Simulation summary

[DD-RSH-CAM] monoclinic As2Se3 (diarsenic triselenide) (space group C2/m), Ta replacing As (Ta_As), on the 4i site with 6 Se neighbours at a mean 2.68 Å (remark: this charge state isn't settled): shortest Ta–Se bond length, q = +2 = 2.44 angstrom, distance of the Ta atom from the lattice site, charge +2 = 0.03 angstrom, shortest Ta–Se bond length, q = 0 = 2.43 angstrom, distance of the Ta atom from the lattice site, charge 0 = 0.20 angstrom, shortest Ta–Se bond length, q = -2 = 2.58 angstrom, distance of the Ta atom from the lattice site, charge -2 = 0.59 angstrom